- CHCHC* fragmentation step giving CHC* + CH* on an Ru(10-11) slab: harmonic transition-state theory on optB88-vdW//rev-vdW-DF2 (remark: the same calculation in rev-vdW-DF2 missed its lab check on barriers) base-10 logarithm of the forward reaction rate constant in s⁻¹ at 200 °C 7.3, base-10 logarithm of the forward reaction rate constant in s⁻¹ at 300 °C 8.3, base-10 logarithm of the forward reaction rate constant in s⁻¹ at 400 °C 9.0, log10(k<sub>rev</sub>/s⁻¹) at 300 °C, per site at unit coverages 2.0
- *CH<sub>3</sub>C(O)O → *CH<sub>2</sub>C(O)O + *H over Mo(110): harmonic transition-state theory on r2SCAN+rVV10//rev-vdW-DF2 (remark: the same calculation in rev-vdW-DF2 missed its lab check on barriers) base-10 logarithm of the forward reaction rate constant in s⁻¹ at 200 °C 7.0, base-10 logarithm of the forward reaction rate constant in s⁻¹ at 300 °C 8.0, base-10 logarithm of the forward reaction rate constant in s⁻¹ at 400 °C 8.7, log10(k<sub>rev</sub>/s⁻¹) at 300 °C, per site at unit coverages 4.5